Simulation summary

crystal & space group & case & theory & remark & net spin moment of the cell [μB] & largest spin moment on one atom [μB] \\
\hline
chalcopyrite copper indium diselenide & - & titanium at the indium position, with 10% titanium & RPBE & doubtful: the moment doesn't fit the electron count, so bands are partly filled on this k-mesh & 0.750 & 0.698 \\
monoclinic Al$_{4}$GeO$_{8}$ & C2/m, no. 12 & zinc at the aluminum position (4-fold site), with 12.5% zinc & LDA & - & 0.929 & 0.173 \\
2H-silicon carbide & - & indium at the silicon position, substituted fraction x = 1/18 & PBE0 & doubtful & 0.491 & 0.061 \\
trigonal S$_{4}$SnTi & P3m1, no. 156 & neutral vacant titanium site, simulation box of 24 atoms & PBE+D3(BJ) & doubtful: the moment doesn't fit the electron count, so bands are partly filled on this k-mesh & 1.028 & 0.126 \\
Pb3ZrTi2O9 & Pmm2 & Cu substituting for Pb (site 2 of 2), 1 in 6 & LDA & doubtful: the run may have ended in a false, metastable or unconverged electronic or spin state & 0.000 & 0.000 \\
orthorhombic AsIn$_{3}$P$_{2}$ & Pmm2, no. 25 & neutral indium on the arsenic site, simulation box of 24 atoms & GGA-PBEsol & doubtful: the moment doesn't fit the electron count, so bands are partly filled on this k-mesh & 0.502 & 0.068 \\
cubic Mg$_{2}$GeO$_{4}$ (magnesium orthogermanate) & Fd$\bar{3}$m, no. 227 & neutral vacant magnesium site, simulation box of 28 atoms & r²SCAN & - & 2 & 0.331 \\
antiferrodistortive strontium titanate & - & neutral vacant titanium site, simulation box of 40 atoms & GGA-PBEsol & doubtful: the moment doesn't fit the electron count, so bands are partly filled on this k-mesh & 2.499 & 0.346 \\